At the r²SCAN+rVV10 level, P-6m2 WC(10-10) on Ibam Ba2ZnAs2(110) shows a shortest distance across of 2.90 Å and an interface dipole of 3.02 eV.
According to r²SCAN+rVV10 with HSE06 band edges, Fm-3m Al(111) on Cmc21 Si2N2O(100) (remark: this method failed a lab check: a barrier's change between two metals on one substrate) has an electron barrier of 3.39 eV and a hole barrier of 3.26 eV.
At the r²SCAN+rVV10 level, I-42d CuGaTe2(103) on I-42d AgInSe2(103), fit 2 shows a work of separation of 1.32 J/m², a shortest distance across of 2.42 Å and an interface dipole of -0.60 eV.
According to r²SCAN+rVV10 with HSE06 band edges, a film of cubic ScNiSb (110) on β-SiB<sub>3</sub> (010) has a valence offset (film less substrate) of 1.30 eV and a conduction offset (film less substrate) of -0.53 eV.
At the r²SCAN+rVV10 level, orthorhombic Sc<sub>2</sub>Se<sub>3</sub> (001) with an orthorhombic Ru<sub>5</sub>Si<sub>3</sub> (010) overlayer (remark: this method failed a lab check: work of separation) shows a work of separation of 2.26 J/m².
According to r²SCAN+rVV10, tetragonal CdSnP<sub>2</sub> (101) with a hexagonal TaB<sub>2</sub> (10-12) overlayer has a shortest distance across of 1.97 Å and an interface dipole of -0.19 eV.
At the DFT-HSE06 level, Zn in place of Ga at the interface of ZrB2(0001) on GaN(0001) (2.85×10¹⁴ per cm²) (remark: a lone dopant may differ; an idealized interface; the same calculation in r2SCAN failed its lab check on Si and Ge) shows an energy relative to the main interface site (in place of Ga, in the interior of GaN) of 1.29 eV, an energy relative to the main interface site (in place of Ga, in the third atomic layer of GaN) of 0.22 eV and an energy relative to the main interface site (in place of Ga, in the first atomic layer of GaN) of 0.00 eV.
According to DFT-r2SCAN, the interface between crystalline Rh<sub>3</sub>Ir and HfO<sub>2</sub>, with 7 O/nm² at the interface (remark: a learned potential made the glass; this method failed its lab check) has an effective work function of 5.938 eV.
At the r²SCAN+rVV10 level, rhombohedral ZnTiO<sub>3</sub> (0001) with a cubic LaSe (100) overlayer (remark: this method failed a lab check: work of separation) shows a work of separation of 1.41 J/m².
At the DFT-r2SCAN level, Tc-doped Ta at 600 K shows a free energy of segregation to grain boundaries of -0.152 eV, a segregation energy at the deepest site of -0.117 eV and a volume added per dissolved atom of -4.690 Å³.
According to r²SCAN+rVV10, fcc Pt (111) with a cubic LaPt<sub>2</sub> (111) overlayer has a work of separation of 4.16 J/m², a shortest distance across of 2.57 Å and a contact potential of -2.40 eV.
According to r²SCAN with HSE06 band edges, the Cd–Ge (111) interface has an electron barrier of 0.66 eV and a hole barrier of -0.01 eV.